At the hybrid DFT (HSE06) level, Pb3SnTe4 (P4/mmm) shows a calculated bandgap of 0.7 eV.
At the an optimally tuned hybrid with r2SCAN's spin-orbit coupling level, SbPS4 (P-1) shows a calculated bandgap of 3.1 eV.
At the r2SCAN+rVV10 level, CaSnF₆ (R3̄) shows a calculated bandgap of 6.6 eV.
According to DFT (r2SCAN), Nd₂BiO (P4/nmm) (remark: 4f levels left out) has a calculated bandgap of 0.0 eV.
At the hybrid DFT (HSE06) level, AlSiTe (R3̄m) shows a calculated bandgap of 1.8 eV.
At the hybrid DFT (HSE06) level, ordered BeSiAs₁.₅P₀.₅ (C2) shows a calculated bandgap of 1.6 eV.
At the hybrid DFT (HSE06) level, Cu₂CdSnTe₃Se (Cm) shows a calculated bandgap of 0.7 eV.
According to an optimally tuned hybrid with spin-orbit coupling, CaLu₂O₄ (Pnma) has a calculated bandgap of 6.2 eV.
According to GW (G₀W₀@HSE06), Au₂SiO₃ (P2₁2₁2₁) (start: HSE06) has a calculated bandgap of 2.3 eV.
According to r2SCANh, Cu₁₆Ga₁₅SbTe₁₆S₁₆ (P1) has a calculated bandgap of 1.6 eV.
According to GW (G₀W₀@HSE06), NbSeBr₃ (P2/c) (start: HSE06) has a calculated bandgap of 2.2 eV.
At the DFT (r2SCAN) level, Sr₅CaO₆ (C2/m) shows a calculated bandgap of 3.8 eV.